{"compound": "GeSi₂O₆", "space_group": "C2", "method": "r2SCAN", "⟨γ⟩_Wulff [J m⁻²]": 0.97, "dominant facet family's share of the equilibrium crystal shape (ECS) area [%]": 50, "flatness of the Wulff construction": 2.35, "E_f of a 5 nm nanoparticle [eV per atom]": -2.467}
{"compound": "Mo3N2", "space_group": "Immm", "method": "r2SCAN+rVV10", "⟨γ⟩_Wulff [J m⁻²]": 2.34, "dominant facet family's share of the equilibrium crystal shape (ECS) area [%]": 29, "flatness of the Wulff construction": 1.08, "Wulff shape elongation": 1.17, "degree of sphericity of the equilibrium crystal habit": 0.91, "E_f of a 5 nm nanoparticle [eV per atom]": -0.217}
{"compound": "Ga4TiO8", "space_group": "C2/m", "system": "face: (1 1 3)", "method": "r2SCAN", "⟨γ⟩_Wulff [J m⁻²]": 1.17, "dominant facet family's share of the equilibrium crystal shape (ECS) area [%]": 35, "flatness of the Wulff construction": 1.401, "Wulff shape elongation": 1.04, "degree of sphericity of the equilibrium crystal habit": 0.89, "E_f of a 5 nm nanoparticle [eV per atom]": -2.257}
{"compound": "NaCl-type LaO", "method": "r2SCAN", "⟨γ⟩_Wulff [J m⁻²]": 0.916, "dominant facet family's share of the equilibrium crystal shape (ECS) area [%]": 63, "flatness of the Wulff construction": 1, "Wulff shape elongation": 1, "degree of sphericity of the equilibrium crystal habit": 0.90, "E_f of a 5 nm nanoparticle [eV per atom]": -2.926}
{"compound": "Al₂SbAs", "space_group": "P4̄m2", "method": "r2SCAN+rVV10", "⟨γ⟩_Wulff [J m⁻²]": 0.82, "dominant facet family's share of the equilibrium crystal shape (ECS) area [%]": 64, "flatness of the Wulff construction": 1, "Wulff shape elongation": 1, "degree of sphericity of the equilibrium crystal habit": 0.92, "E_f of a 5 nm nanoparticle [eV per atom]": -0.212}
{"compound": "α-PbO", "space_group": "P4/nmm", "method": "optB86b-vdW", "⟨γ⟩_Wulff [J m⁻²]": 0.33, "dominant facet family's share of the equilibrium crystal shape (ECS) area [%]": 58, "flatness of the Wulff construction": 2.69, "Wulff shape elongation": 1, "degree of sphericity of the equilibrium crystal habit": 0.75, "E_f of a 5 nm nanoparticle [eV per atom]": -1.124}
{"compound": "Al₂ScB₆", "space_group": "P6/mmm", "method": "r2SCAN", "⟨γ⟩_Wulff [J m⁻²]": 2.026, "dominant facet family's share of the equilibrium crystal shape (ECS) area [%]": 36, "flatness of the Wulff construction": 1.32, "degree of sphericity of the equilibrium crystal habit": 0.95, "E_f of a 5 nm nanoparticle [eV per atom]": -0.200}
{"compound": "MgSc₂O", "space_group": "P6₃/mmc", "method": "r2SCAN+rVV10", "⟨γ⟩_Wulff [J m⁻²]": 1.26, "dominant facet family's share of the equilibrium crystal shape (ECS) area [%]": 49, "flatness of the Wulff construction": 1, "Wulff shape elongation": 1.08, "degree of sphericity of the equilibrium crystal habit": 0.96, "E_f of a 5 nm nanoparticle [eV per atom]": -1.425}
{"compound": "Mo₅Nb₃", "space_group": "P4/mmm", "method": "r2SCAN", "⟨γ⟩_Wulff [J m⁻²]": 2.96, "flatness of the Wulff construction": 1, "Wulff shape elongation": 1.02, "degree of sphericity of the equilibrium crystal habit": 0.96, "E_f of a 5 nm nanoparticle [eV per atom]": 0.254}
{"compound": "Hf₄N₃", "space_group": "C2/m", "method": "r2SCAN", "⟨γ⟩_Wulff [J m⁻²]": 1.78, "dominant facet family's share of the equilibrium crystal shape (ECS) area [%]": 60.8, "flatness of the Wulff construction": 1.02, "Wulff shape elongation": 1.01, "degree of sphericity of the equilibrium crystal habit": 0.84, "E_f of a 5 nm nanoparticle [eV per atom]": -1.445}
{"compound": "GaZn₃Sr", "space_group": "I4mm", "method": "PBEsol", "⟨γ⟩_Wulff [J m⁻²]": 0.929, "dominant facet family's share of the equilibrium crystal shape (ECS) area [%]": 47, "flatness of the Wulff construction": 1.07, "Wulff shape elongation": 1, "degree of sphericity of the equilibrium crystal habit": 0.95, "E_f of a 5 nm nanoparticle [eV per atom]": -0.151}
{"compound": "Ag2CdSnS4", "space_group": "I-42m", "system": "face: (0 0 1)", "method": "r2SCAN+rVV10", "⟨γ⟩_Wulff [J m⁻²]": 0.55, "dominant facet family's share of the equilibrium crystal shape (ECS) area [%]": 29, "flatness of the Wulff construction": 1.41, "Wulff shape elongation": 1, "degree of sphericity of the equilibrium crystal habit": 0.93, "E_f of a 5 nm nanoparticle [eV per atom]": -0.326}
{"compound": "In₂CdSiAs₄", "space_group": "I4̄", "method": "r2SCAN+rVV10", "⟨γ⟩_Wulff [J m⁻²]": 0.74, "dominant facet family's share of the equilibrium crystal shape (ECS) area [%]": 64, "flatness of the Wulff construction": 1.06, "Wulff shape elongation": 1, "degree of sphericity of the equilibrium crystal habit": 0.93, "E_f of a 5 nm nanoparticle [eV per atom]": -0.099}
{"compound": "Ga₈Co₂Mn", "space_group": "I4/mmm", "method": "r2SCAN", "⟨γ⟩_Wulff [J m⁻²]": 1.18, "flatness of the Wulff construction": 1, "Wulff shape elongation": 1.091, "degree of sphericity of the equilibrium crystal habit": 0.94, "E_f of a 5 nm nanoparticle [eV per atom]": -0.023}
{"compound": "SnCdSb₂", "space_group": "I4̄2d", "system": "face: (0 0 1)", "method": "r2SCAN", "⟨γ⟩_Wulff [J m⁻²]": 0.47, "dominant facet family's share of the equilibrium crystal shape (ECS) area [%]": 38, "flatness of the Wulff construction": 1, "Wulff shape elongation": 1.02, "degree of sphericity of the equilibrium crystal habit": 0.97, "E_f of a 5 nm nanoparticle [eV per atom]": 0.038}
{"compound": "Hf₅Sc₅Ge₆", "space_group": "Amm2", "method": "r2SCAN", "⟨γ⟩_Wulff [J m⁻²]": 1.70, "flatness of the Wulff construction": 1.06, "Wulff shape elongation": 1.04, "degree of sphericity of the equilibrium crystal habit": 0.95, "E_f of a 5 nm nanoparticle [eV per atom]": -0.538}
{"compound": "Sc₅N₄", "space_group": "C2/m", "method": "r2SCAN", "⟨γ⟩_Wulff [J m⁻²]": 1.367, "dominant facet family's share of the equilibrium crystal shape (ECS) area [%]": 67, "flatness of the Wulff construction": 1.01, "Wulff shape elongation": 1.03, "degree of sphericity of the equilibrium crystal habit": 0.81, "E_f of a 5 nm nanoparticle [eV per atom]": -1.792}
{"compound": "SrO₂", "space_group": "C2/c", "method": "r2SCAN+rVV10", "⟨γ⟩_Wulff [J m⁻²]": 0.718, "dominant facet family's share of the equilibrium crystal shape (ECS) area [%]": 58, "flatness of the Wulff construction": 1.29, "Wulff shape elongation": 1, "degree of sphericity of the equilibrium crystal habit": 0.82, "E_f of a 5 nm nanoparticle [eV per atom]": -2.062}
{"compound": "MnNi3Ga", "space_group": "Cmmm", "method": "r2SCAN", "⟨γ⟩_Wulff [J m⁻²]": 1.904, "flatness of the Wulff construction": 1.05, "Wulff shape elongation": 1.02, "degree of sphericity of the equilibrium crystal habit": 0.92, "E_f of a 5 nm nanoparticle [eV per atom]": -0.129}
{"compound": "wurtz-stannite CdCu₂SiS₄", "method": "r2SCAN+rVV10", "⟨γ⟩_Wulff [J m⁻²]": 0.554, "E_f of a 5 nm nanoparticle [eV per atom]": -0.554}
{"compound": "Hf₄BN₃", "space_group": "C2/m", "method": "r2SCAN", "⟨γ⟩_Wulff [J m⁻²]": 1.70, "flatness of the Wulff construction": 1.02, "Wulff shape elongation": 1, "degree of sphericity of the equilibrium crystal habit": 0.81, "E_f of a 5 nm nanoparticle [eV per atom]": -1.457}
{"compound": "AlIn₃O₆", "space_group": "Ia3̄", "method": "r2SCAN", "⟨γ⟩_Wulff [J m⁻²]": 1.01, "dominant facet family's share of the equilibrium crystal shape (ECS) area [%]": 96, "flatness of the Wulff construction": 1, "Wulff shape elongation": 1, "degree of sphericity of the equilibrium crystal habit": 0.86, "E_f of a 5 nm nanoparticle [eV per atom]": -2.041}
{"compound": "ZrSrGe₂O₇", "space_group": "P2₁/c", "method": "r2SCAN", "remark": "with most of the surface rearranged", "⟨γ⟩_Wulff [J m⁻²]": 1.01, "flatness of the Wulff construction": 1.2, "Wulff shape elongation": 1.155, "degree of sphericity of the equilibrium crystal habit": 0.89, "E_f of a 5 nm nanoparticle [eV per atom]": -2.540}
{"compound": "ZrSi2O6", "space_group": "C2/c", "method": "r2SCAN", "remark": "with most of the surface rearranged", "⟨γ⟩_Wulff [J m⁻²]": 1.33, "dominant facet family's share of the equilibrium crystal shape (ECS) area [%]": 33, "flatness of the Wulff construction": 1.19, "Wulff shape elongation": 1.044, "E_f of a 5 nm nanoparticle [eV per atom]": -3.060}